{"compound": "rhombohedral RbSrI3", "space_group": "#161", "method": "HSE06", "calculated energy band gap [eV]": 5.00}
{"compound": "rhombohedral CaBi2Te4", "space_group": "#166", "method": "HSE06", "calculated energy band gap [eV]": 1.24}